Formula  Symmetry  Theory  Remark  Result
Sn3Se4  Pbam  DFT-HSE06  -  computed direct band gap 0.56 eV; computed band-gap energy (incl. SOC) 0.46 eV
beta-HfMo2O8  C2/c  DFT-r2SCAN  -  optical dielectric constant calculated with r2SCAN 4.47
PdTe5  P2/m, monoclinic  DFT-r2SCAN  -  intermediate principal plasma energy normalized to the largest 0.97; solar absorptance of a flat surface 29 %; visible light transmittance of a film 10 nm thick 22 %; plasmonic quality factor −ε1/ε2 at 633 nm 0.71; reflectivity R(λ = 633 nm) 73 %; reflectance contrast between polarisations at 633 nm 23 points
double perovskite Sr2CuIrO6  -  DFT-r2SCAN  the magnetic order is undecided  net spin moment 0.0 μB/atom
ZrTi3N4  Pm-3m  PBEsol with the coupling to phonons  -  γ 13.75 mJ/(mol K²)
Pd3Bi2S2  I213, cubic  r²SCAN, for the best-conducting or the mean polarisation  above a zero of ε1 at 0.67 eV that is too damped to count  energy of the lowest-lying plasmon mode for the most conducting or the mean polarization 18.43 eV
BaBi3  Pm-3m  r²SCAN+rVV10  -  E_form -0.6 eV/atom
Sr3ZnTa2O9  P-3m1, trigonal  DFT-r2SCAN  -  computed direct band gap 4.19 eV